Calculated properties

α-aluminum(III) oxide, substitutional Fe impurity at the Al site, charge -1, spin 2, about C1 symmetry, nucleus: Al with 6 O at 1.86 to 1.98 Å, 3.43 Å from the atom with the most spin
functional: DD-PBE0 on HSE06 geometries
²⁷Al nuclear quadrupole coupling constant (NQCC): -4.34 MHz
integrated spin magnetization in the atom's Voronoi volume: 0.003 electrons

β-Si₃N₄(0001) (6.0 NH₂/nm², 6.0 NH/nm²), adsorbed product of the step N-AlMe(OiPr)* + NH3 → N-Al(NH2)(OiPr)* + CH4 (earlier: AlMe2(OiPr) monomer binds at N-H and loses Me as CH4), coverage 0.67 per nm²
functional: r2SCAN on r2SCAN+rVV10 geometries
remark: the product may have lower forms
ΔVL on adsorption with respect to the adsorbate-free substrate: 0.24 eV

monoclinic indium gallium zinc oxide (space group P2/m), complex of Zn on the Ga site and H in an interstitial position, Ga and Zn ordered in rows, charge 0, Cs symmetry, local vibrational mode: the 3rd highest of 3, a bend or wag of H across its bond to O
functional: r2SCAN
¹⁶O → ¹⁸O isotope shift of the harmonic frequency for an O atom 0.97 Å from the defect H atom: -1.8 1/cm

MoH* + * → Mo* + H* on Si-terminated tetragonal MoSi₂(112), with * a surface site
functional: rev-vdW-DF2
remark: the barrier may be too low, as DFT didn't follow the whole path
transition-state Mo–H bond length for the bond being broken: 2.37 Å
TS imaginary mode frequency with a frozen slab (absolute value): 377 1/cm
q_Bader(ads) at the TS: -0.25 e
ZPVE correction to the forward barrier height: -0.05 eV